First-principles data

With GFN1-xTB (tight binding), we obtain for trigonal GeBi4Te7 (P-3m1) (+1% biaxial strain in the (0001) plane) an E_strain of 0.873 meV per atom and a mean in-plane normal stress in the tension-positive convention of 0.462 GPa.
With PET-OMat-S (machine-learned potential), we obtain for orthorhombic Ta2O5 (Pbam) (+3.38% shear strain between [010] and [100]) an E_strain of 1.387 meV per atom and a shear stress of 0.684 GPa.
With DFT-PBEsol, we obtain for B2 AgZn (+1.5% uniaxial strain along [110]) (remark: doubtful: the k-mesh, or the interpolation on it, may be too coarse) an E_strain of -1.542 meV per atom and a stress along the uniaxial loading direction (positive for tension) of 0.000 GPa.
Calculations on α-BaSnP2O8 (-4.5% uniaxial strain along [010]) with DFT-PBE yield an E_strain of 14.25 meV per atom and a stress along the uniaxial loading direction (positive for tension) of -6.765 GPa.
With PET-MAD-S 1.6 (machine-learned potential), we obtain for θ-Al2O3 (C2/m) (+2% biaxial strain in the (001) plane, other dimensions held) an E_strain of 10.38 meV per atom and a mean in-plane normal stress in the tension-positive convention of 8.571 GPa.
With DFT-PBE, we obtain for trigonal Pb2GeS3 (P-3m1) (+2.4% biaxial strain in the (0001) plane) an E_strain of 7.386 meV per atom and a mean in-plane normal stress in the tension-positive convention of 1.979 GPa.
With SevenNet-l3i5 (machine-learned potential), we obtain for MnFeCo3Ni3 (P4mm) (+0.75% biaxial strain in the (001) plane) an E_strain of 0.609 meV per atom and a mean in-plane normal stress in the tension-positive convention of 1.159 GPa.
Calculations on sinoite (Si2N2O) (+3% biaxial strain in the (001) plane) with DFT-PBEsol yield an E_strain of 23.43 meV per atom and a mean in-plane normal stress in the tension-positive convention of 10.65 GPa.
Calculations on tetragonal Ta2Nb2CuAgAl10 (I4/mmm) (+3% biaxial strain in the (001) plane) with DFT-PBE yield an E_strain of 21.26 meV per atom and a mean in-plane normal stress in the tension-positive convention of 6.804 GPa.
Calculations on monoclinic Ni5Ge3 (C2/c) (-1% uniaxial strain along [001]) with PET-OMAD-S (machine-learned potential) yield an E_strain of 0.627 meV per atom and a stress along the uniaxial loading direction (positive for tension) of -1.624 GPa.
Calculations on a nanosheet of ordered Hf0.5Zr0.5SSe (-0.75% biaxial strain in its plane) with SevenNet-l3i5 (machine-learned potential) yield an E_strain of 1.151 meV per atom and a mean in-plane 2D stress (positive = tensile) of -0.622 N/m.
With DFT-PBEsol, we obtain for trigonal InGaAlSb3 (P3m1) (+1.5% uniaxial strain along [1-100]) an E_strain of 1.348 meV per atom and a stress along the uniaxial loading direction (positive for tension) of 0.988 GPa.
With DFT-PBE, we obtain for IrCoSi2 (P21) (+2% uniaxial strain along [100]) an E_strain of 2.377 meV per atom and a stress along the uniaxial loading direction (positive for tension) of 3.237 GPa.
With DFT-PBEsol, we obtain for cinnabar HgTe (+2.25% biaxial strain in the (0001) plane) an E_strain of 3.583 meV per atom and a mean in-plane normal stress in the tension-positive convention of 0.826 GPa.
Calculations on trigonal LiNiO6Cl (P312) (+2% biaxial strain in the (11-20) plane) with PET-MAD-S 1.6 (machine-learned potential) yield an E_strain of 4.298 meV per atom and a mean in-plane normal stress in the tension-positive convention of 3.484 GPa.
With PET-MAD-S 1.6 (machine-learned potential), we obtain for hexagonal BaPt5 (P6/mmm) (+1% biaxial strain in the (11-20) plane) an E_strain of 3.171 meV per atom and a mean in-plane normal stress in the tension-positive convention of 2.628 GPa.
With DFT-PBEsol, we obtain for monoclinic RuNiSi2 (P21) (-3.6% biaxial strain in the (001) plane, other dimensions held) (remark: doubtful) an E_strain of 59.13 meV per atom.
With PET-OMat-S (machine-learned potential), we obtain for MgCdS2 (R-3m) (+0.75% biaxial strain in the (0001) plane) an E_strain of 0.908 meV per atom and a mean in-plane normal stress in the tension-positive convention of 0.991 GPa.
Calculations on trigonal PbSi7C8 (P3m1) (+1.5% uniaxial strain along [0001], other dimensions held) with PET-MAD-S 1.6 (machine-learned potential) yield an E_strain of 3.293 meV per atom and a stress along the uniaxial loading direction (positive for tension) of 6.166 GPa.
Calculations on a nanosheet of ordered AlSe0.5S0.5 (+3% biaxial strain in its plane) with revPBE yield an E_strain of 13.74 meV per atom and a mean in-plane 2D stress (positive = tensile) of 2.484 N/m.
With rigid-ion Morse (force field), we obtain for trigonal Ba2SrTi3O9 (P3m1) (+2% uniaxial strain along [1-100], other dimensions held) (remark: doubtful) an E_strain of 4.743 meV per atom and a stress along the uniaxial loading direction (positive for tension) of 5.872 GPa.
Calculations on trigonal ordered Si0.5Ge0.25Sn0.25 (P3m1) (+2.25% uniaxial strain along [11-20]) with GFN1-xTB (tight binding) yield an E_strain of 2.935 meV per atom and a stress along the uniaxial loading direction (positive for tension) of 1.643 GPa.
Calculations on trigonal GaBN2 (P3m1) (+1.6% biaxial strain in the (0001) plane, other dimensions held) with DFT-r2SCAN yield an E_strain of 7.165 meV per atom and a mean in-plane normal stress in the tension-positive convention of 8.543 GPa.
With MACE-MPA-0 (machine-learned potential), we obtain for GeSiCSn (Pmn21) (-2% uniaxial strain along [001]) an E_strain of 1.613 meV per atom and a stress along the uniaxial loading direction (positive for tension) of -1.349 GPa.
With DFT-PBE, we obtain for rhombohedral ordered In0.5Ga0.5P0.5As0.5 (R3m) (+1.5% biaxial strain in the (0001) plane, other dimensions held) an E_strain of 4.758 meV per atom and a mean in-plane normal stress in the tension-positive convention of 2.039 GPa.
Calculations on corundum-type Ti2O3 (R-3c) (-0.5% biaxial strain in the (10-10) plane) with DFT (LDA) yield an E_strain of 0.529 meV per atom and a mean in-plane normal stress in the tension-positive convention of -1.814 GPa.
With EAM (force field), we obtain for Al2Cu (P-3m1) (+1.2% biaxial strain in the (0001) plane) an E_strain of 3.049 meV per atom and a mean in-plane normal stress in the tension-positive convention of 2.813 GPa.
Calculations on tetragonal In2AlSb3 (I-4m2) (+0.5% biaxial strain in the (001) plane) with DFT-r2SCAN yield an E_strain of 0.373 meV per atom and a mean in-plane normal stress in the tension-positive convention of 0.355 GPa.
With CHGNet 0.3.0 (machine-learned potential), we obtain for tetragonal TiCoNiSi6 (I4mm) (+4.5% uniaxial strain along [100], other dimensions held) an E_strain of 13.60 meV per atom and a stress along the uniaxial loading direction (positive for tension) of 6.841 GPa.
With PET-OMat-S (machine-learned potential), we obtain for cubic MgNb3 (Pm-3n) (+2% biaxial strain in the (001) plane) an E_strain of 4.603 meV per atom and a mean in-plane normal stress in the tension-positive convention of 2.137 GPa.
With rigid-ion Morse (force field), we obtain for layered α-LiAlO2 (-0.5% uniaxial strain along [0001]) an E_strain of 0.156 meV per atom and a stress along the uniaxial loading direction (positive for tension) of -1.262 GPa.
Calculations on trigonal Ti3CN2 (P-3m1) (-0.8% biaxial strain in the (0001) plane) with MACE-MPA-0 (machine-learned potential) yield an E_strain of 2.227 meV per atom and a mean in-plane normal stress in the tension-positive convention of -4.633 GPa.